Simulation summary

Crystal	Space group	System	Theory	Remark	M_tot per cell [μ_B]	Highest spin magnetic moment among all atomic sites [μ_B]
HfSnO4	I-4m2	Sc substituting for Hf, 1 in 5	WC	-	1	0.121
Cs₃CdBr₅	I4/mcm, No. 140	neutral vacant Cs site (10-fold site), simulation box of 36 atoms	DFT (LDA)	-	0.967	0.123
Sr₂GeO₄	P2₁/c, No. 14	In dopant on a Sr site (8-fold site), 1 of 8 replaced	DFT-r2SCAN	-	1	0.244
Mg₂SnSiP₄	I-4, No. 82	Bi dopant on a Sn site, 1 of 8 replaced	DFT-r2SCAN	-	1	0.117
Sc₃InN₄	Pmmn, No. 59	Mn dopant on a Sc site (site 2 of 3), 1 of 12 replaced	r2SCAN+rVV10	-	4	3.627
SrAl₂Te₄	Cccm, No. 66	Sb dopant on a Te site (site 2 of 2), 1 of 24 replaced	DFT-r2SCAN	-	1	0.317
ilmenite-type NiTiO₃	-	Pd dopant on a Ni site, 1 of 8 replaced	DFT-PBEsol	not the ground state	12	1.511
post-perovskite NaZnF3	Cmcm	neutral F vacancy (site 2 of 2), 30-atom cell	DFT-PBEsol	-	0.926	0.129